Simulation summary

When one impact of a neutral 50 eV Ar atom on adsorbate-free Si₀.₅Ge₀.₅(100) with p(2×2) dimer buckling (incident at 55° from the normal, on a line that passes 1.65 Å from Ge at the top and 1.99 Å from Ge 1.5 Å below the top, slab at 0 K, depths below the host's highest atom, negative above it) is calculated with r2SCAN molecular dynamics (remark: one trajectory, not a mean), the ΔE_pot(t = 26.7 fs) is 4.18 eV, the ΔE_pot(t = 31.1 fs) is 2.99 eV, the ΔE_pot(t = 42.9 fs) is 10.73 eV, the ΔE_pot(t = 50.1 fs) is 9.95 eV, the ΔE_pot(t = 75.9 fs) is 9.37 eV and the ΔE_pot(t = 96.2 fs) is 6.93 eV.
When one impact of a neutral 50 eV Ar atom on hydroxylated monoclinic HfO2(-111), with 2.3 terminal OH, 2.3 bridging OH and 2.3 H2O per nm² (incident along the normal, on a line that passes 1.16 Å from H 0.2 Å above the top and 1.18 Å from O 0.3 Å below the top, slab at 0 K, depths below the host's highest atom, negative above it) is calculated with r2SCAN molecular dynamics (remark: the total energy wasn't well conserved; one trajectory, not a mean), the ΔE_pot(t = 0.8 fs) is -0.02 eV, the ΔE_pot(t = 5 fs) is 0.08 eV, the ΔE_pot(t = 9.2 fs) is 1.09 eV, the ΔE_pot(t = 13.4 fs) is 4.92 eV, the ΔE_pot(t = 17.8 fs) is 8.17 eV and the ΔE_pot(t = 22.7 fs) is 5.73 eV.